formula & system & functional & remark & solution energy (taking up rock-salt BaO and giving off monoclinic HfO2) [eV per Ba] & change on doping in the vacuum-level step (face near the dopants minus far face) [eV] \\
\hline
free-standing (101) slab of tetragonal (P42/nmc) Hf$_{0.5}$Zr$_{0.5}$O$_2$ with 6 cation layers & indexed on a 3.6 × 3.6 × 5.2 Å cell, Hf and Zr in alternate planes, bare, 1 Ba for Hf and 1 O vacancy per 45 Å² cell, dopants in the outermost cation layer & LDA on r2SCAN+rVV10 geometries & not checked against measurements; the doped film is only metastable & -2.045 & -1.22 \\